Compound; Space group; Case; Functional; Calculated E_gap [eV]
monoclinic Cd4Hg2Se2TeS3; C2; pressurized to 6 GPa; AK13; 1.63
rhombohedral NaCu4P3; R-3m; -; GGA-PBEsol; 0.00